Relaxed structures from a DFT study of an O vacancy holding one H in amorphous In-Si oxide (In:Si = 14:1)

They can include metastable forms and reference structures, such as a clean host or a free molecule. Learned potentials proposed many of the starting structures, and made any amorphous part.

A periodic cell (HIn56O91Si4, charge +1), relaxed in HSE06:
152
Lattice="12.5592 0 0 0 12.5592 0 0 0 12.5592" pbc="T T T"
In 2.585 6.742 0.066
O 4.833 1.036 0.187
In 11.335 6.403 0.36
In 9.074 0.01 0.532
In 8.468 4.207 0.481
In 5.322 8.969 0.572
O 7.472 9.129 0.636
O 6.386 3.982 0.713
O 10.132 8.105 0.722
O 5.946 6.949 0.789
O 3.287 8.483 0.93
In 1.424 3.949 1.383
In 8.203 7.224 1.399
O 9.699 5.555 1.482
O 9.493 10.743 1.47
O 0.16 11.423 1.546
O 7.048 12.321 1.462
O 2.416 1.901 1.628
O 12.255 2.41 1.561
In 11.284 9.773 1.609
In 1.928 9.893 1.588
O 3.145 5.491 1.667
In 4.782 12.1 1.779
O 0.209 5.905 1.852
In 5.451 5.362 1.984
O 2.797 11.683 2.234
O 0.337 8.572 2.314
O 8.686 3.155 2.411
In 0.851 0.665 2.456
O 5.445 10.08 2.518
In 7.625 10.264 2.48
O 9.386 0.735 2.588
In 7.333 1.443 2.852
In 10.717 2.373 2.975
O 7.433 5.762 2.959
Si 0.038 7.068 2.971
O 5.155 0.948 3.269
O 8.257 8.383 3.277
In 3.478 2.381 3.484
O 1.837 3.921 3.474
O 4.835 4.103 3.532
O 5.056 6.851 3.477
O 11.096 7.134 3.52
In 9.28 4.991 3.63
In 3.186 5.669 3.88
O 2.659 9.446 3.874
O 11.81 0.817 4.01
In 4.622 8.796 4.048
O 11.119 4.055 4.113
O 10.935 10.316 4.077
O 1.084 6.649 4.173
O 2.066 0.911 4.283
O 7.93 11.304 4.253
In 2.789 11.497 4.333
In 9.846 12.14 4.256
In 6.936 6.93 4.689
In 9.87 8.33 4.652
O 0.791 11.198 4.83
O 7.093 1.807 4.867
In 0.475 4.503 5.007
In 6.13 3.752 5.245
O 8.996 6.522 5.269
Si 12.054 10.375 5.277
O 8.326 4.066 5.431
O 3.502 7.371 5.358
O 6.206 8.769 5.383
O 4.326 2.492 5.457
In 1.723 8.305 5.466
In 5.488 0.704 5.694
O 4.339 11.487 5.653
In 0.491 0.729 5.82
O 12.331 8.856 5.754
O 2.64 4.839 5.878
O 9.749 0.671 5.969
In 7.357 10.343 6.089
O 0.894 2.765 6.177
O 5.94 5.629 6.277
O 9.274 9.44 6.261
In 8.491 2.207 6.527
O 11.633 11.229 6.613
In 9.679 5.237 6.83
O 11.996 5.218 6.782
O 6.829 12.19 6.943
In 2.963 2.986 6.983
In 3.913 6.111 6.955
O 6.561 2.921 7.312
O 2.302 9.657 7.26
O 1.706 12.291 7.436
O 10.131 3.259 7.466
O 4.177 1.128 7.616
O 1.704 7.253 7.623
In 3.691 11.645 7.666
In 10.447 0.159 7.865
O 12.175 1.195 7.942
In 12.236 3.315 7.894
O 10.161 6.997 8.044
In 0.484 10.545 8.062
In 12.27 6.835 8.173
O 4.114 7.798 8.208
O 7.317 9.769 8.224
O 4.183 4.483 8.32
In 6.446 4.81 8.345
Si 2.625 8.427 8.333
In 9.66 9.107 8.293
O 8.758 1.237 8.629
O 8.552 4.912 8.685
O 1.781 2.899 8.804
O 9.663 11.122 8.798
In 5.52 1.922 8.946
O 12.032 8.855 8.906
In 7.704 11.82 8.931
In 5.792 8.75 9.102
O 4.413 10.429 9.1
In 1.276 0.818 9.349
O 6.579 6.672 9.328
In 9.063 3.055 9.629
O 0.529 5.449 9.6
O 2.182 8.912 9.804
O 0.226 11.55 9.8
O 6.163 0.204 9.874
O 11.401 3.487 9.886
O 6.854 3.312 10.017
In 8.858 6.512 9.996
In 2.925 4.253 10.148
O 9.005 8.534 10.199
O 2.937 0.09 10.449
O 4.28 2.641 10.554
Si 11.93 4.889 10.581
O 10.79 6.038 10.796
In 0.309 8.956 10.903
In 3.31 10.63 10.867
O 5.312 8.503 11.071
O 3.818 5.885 11.157
In 5.853 6.468 11.314
O 8.194 11.459 11.42
O 0.723 1.248 11.466
O 9.507 3.049 11.698
In 5.935 2.655 11.836
O 7.935 5.978 11.827
In 6.283 12.197 11.826
In 9.165 9.614 11.927
In 12.486 11.841 11.898
In 2.873 1.601 12.01
In 11.566 2.405 12.049
O 2.225 3.624 12.032
O 0.632 7.275 12.045
O 11.354 10.019 11.957
O 1.587 10.341 12.049
O 12.224 4.463 12.135
O 10.789 0.501 12.186
H 7.447 1.504 12.187
O 4.754 10.917 12.432
